Simulation summary

r2SCAN run on Cu3WO6(110) (Pa-3) finished: surface energy = 0.67 J/m2
r²SCAN+rVV10 run on Ca2Sc2O5(01-12) (R-3m) finished: surface energy = 1.88 J/m2
r2SCAN run on Ca4Cu3Ga (Pm), (210) surface finished: surface energy = 0.74 J/m2
r2SCAN run on MnIrGa2 (I4/mmm), (213) surface finished: surface energy = 1.17 J/m2
r2SCAN run on CsGa4O(OH)3F8(11-1) (Pm) finished: surface energy = 0.72 J/m2
r2SCAN run on Na2Ba3Ca5B6N12(001) (P2/m) (remark: may be polar) finished: surface energy = 1.20 J/m2
r2SCAN run on ScCoGa(101) (Pnma) finished: surface energy = 1.37 J/m2
PBEsol run on TiTa3Si2(130) (Cmmm) finished: surface energy = 2.79 J/m2
r2SCAN run on Ta2O5(210) (Fm-3m) finished: surface energy = 1.09 J/m2
r²SCAN+rVV10 run on AcO(01-14) (P-3m1) finished: surface energy = 0.77 J/m2
r2SCAN run on SrCa3Lu8O16(010) (Pmc21) finished: surface energy = 1.04 J/m2
r2SCAN run on Be2BPN4 (I-42m), (110) surface (remark: may be polar) finished: surface energy = 3.02 J/m2
r2SCAN run on Zr2Co5AlB2 (P4/mbm), (100) surface finished: surface energy = 2.62 J/m2
r2SCAN run on Ru4SnGe2Si(100) (P1) finished: surface energy = 1.64 J/m2
r2SCAN run on WMoC(111) (Pca21) finished: surface energy = 2.80 J/m2
r2SCAN run on Zn2PtO4(110) (P4122) finished: surface energy = 1.46 J/m2
r2SCAN run on Lu2Mg7(0001) (R3m) finished: surface energy = 0.83 J/m2
r2SCAN run on Gd2VO2Se2 (R-3m), (0001) surface finished: surface energy = 1.36 J/m2
r2SCAN run on Sr16PdSn7O32 (P2/m), (100) surface finished: surface energy = 1.05 J/m2
r²SCAN+rVV10 run on Na3Ba2Th3F18 (Im-3m), (100) surface (remark: may be polar) finished: surface energy = 0.75 J/m2
r2SCAN run on orthorhombic PdS2(001) finished: surface energy = 0.08 J/m2
r2SCAN run on KEr2CuS4(011) (Cmcm) finished: surface energy = 0.67 J/m2
r2SCAN run on Y2Pd6B (Fm-3m), (100) surface finished: surface energy = 1.51 J/m2
PBEsol run on Ti10O19(110) (C2/m) finished: surface energy = 0.65 J/m2
r2SCAN run on Ni8Zn3Si13(210) (F-43m), no spin finished: surface energy = 1.74 J/m2
r²SCAN+rVV10 run on BeCl2 (R3m), (10-14) surface (remark: may be polar) finished: surface energy = 0.18 J/m2
r²SCAN+rVV10 run on Al7Sb2Te8(10-1) (P1) finished: surface energy = 0.33 J/m2
r²SCAN+rVV10 run on K2SeCl4(301) (I4/mmm) finished: surface energy = 0.24 J/m2
r2SCAN run on YCu3Al4O12(110) (Im-3) (remark: may be polar) finished: surface energy = 1.67 J/m2
r2SCAN run on Hf9W4Se(20-21) (P63/mmc) finished: surface energy = 2.16 J/m2
r2SCAN run on BaIrAs2 (C2/m), (001) surface finished: surface energy = 0.68 J/m2
r2SCAN run on BaPt12(310) (I4/mmm) finished: surface energy = 1.40 J/m2